DFT results

Within r²SCAN+rVV10, the etch step *Ga + *OH + HF(g) + NH3(g) → *Ga-F + H2O(g) + NH3(g) (HF turning OH into H2O, with NH3 as the proton's relay) on (10-10)-oriented GaN with one Ga–OH bond per surface Ga and one N–H bond per surface N (A<sub>cell</sub> = 0.99 nm²) is found to have a Ga-F distance in the product between the atoms that were meant to bond of 3.40 Å.